Crystal	Symmetry	Case	Functional	Remark	Result	experiment
MgPt7	Fm-3m	-	r2SCAN meta-GGA	-	r2SCAN plasma frequency 7.02 eV; line resistivity at 8 nm linewidth and 300 K (square cross-section, r2SCAN) 20.3 uOhm cm; electron-phonon resistivity at 77 K in the Ziman approximation 2.24 uOhm cm; r2SCAN relative temperature coefficient of the electron-phonon resistivity, d(ln ρ)/dT, at 300 K 0.35 % per K; electron transport lifetime τtr at 300 K (Drude model, r2SCAN) 8.7 fs; ratio of the largest to the smallest principal resistivity calculated with r2SCAN 1	-
ScMgCuP2	P3m1	-	HSE06 hybrid DFT	-	calculated Eg 0.26 eV	-
GaSiO2(PO4)	P1	-	r2SCAN meta-GGA	-	volume 12.8 Å3/atom	-
Ba3V2O8	R-3m	-	r2SCAN meta-GGA	without LO-TO splitting	highest Γ-point phonon frequency 872 1/cm	-
Tl2HfSnSe4	C2/c	-	r²SCAN+rVV10	-	formation energy per atom -0.89 eV atom⁻¹	-
CuInSi2As4	I-4	-	r²SCAN+rVV10	-	volume 22.0 Å3/atom	-
TbCrSe3	Pnma	-	r2SCAN meta-GGA	-	electron effective mass 1.04 mₑ	-
LaFeN2	I-42d	-	r²SCAN+rVV10	-	net magnetization 0.00 Bohr magnetons per atom	-
Lu2ZnS4	Pnma	-	GW (G0W0 from r²SCAN)	-	calculated Eg 3.92 eV	band gap 3.7 eV (olivine type)
NaGaSn2	C2221	-	r²SCAN+rVV10	-	formation energy per atom -0.21 eV atom⁻¹	-
VMo10Rh	Immm	spin-unpolarized	r2SCAN meta-GGA	-	formation energy per atom 0.01 eV atom⁻¹	-
NbSiP	P4/nmm	-	r2SCAN meta-GGA	-	mass per unit volume 5.54 g/cc; decomposition energy ΔEd (compound minus competing phases) 16 meV per atom; cohesive energy Ec 5.55 eV atom⁻¹; Fermi-level density of states 0.23 per eV per atom	-
CsSnSe3	P-1	-	r²SCAN+rVV10	-	conduction-band density of states effective mass 0.75 mₑ; minimum directional electron effective mass 0.30 mₑ; largest principal value of the conduction-band effective mass tensor 1.66 mₑ; vertical energy gap from the conduction band edge to the next band up 1.08 eV; hole density-of-states effective mass 1.99 mₑ; mh* along the lightest direction 1.01 mₑ	-
4H-PbI2	P63mc	-	an optimally tuned hybrid (PBE-based)	-	tuned short-range exact-exchange admixture 37.0 %; spatial spread of the Wannier orbital on which the hybrid functional is tuned 3.56 Å²	-
CaYNi2O4	P4/mmm	-	r2SCAN meta-GGA	the magnetic order is undecided	largest atomic magnetic moment 0.54 μ_B; magnetization 0.00 T; unsigned degree of spin polarisation at EF 0.0 %; energy advantage of parallel spin alignment over the best alternative arrangement -2 meV per magnetic atom	-
RaBaS2	R-3m	-	HSE06 hybrid DFT	-	net magnetization 0.00 Bohr magnetons per atom	-